Calculated properties

Formula & System & Functional & Remark & Heaped or upright minus flat-lying energy difference [eV] \\
\hline
a 3-atom Sb cluster on α-cristobalite SiO2(101) with 2.4 OSiMe3 and 2.4 OH per nm² & unreacted with the surface & DFT-PBEsol & the same calculation in r2SCAN+rVV10 missed its lab check; may include a change of the surface itself; an atom lies within the surface; the flat form isn't level & 0.02 \\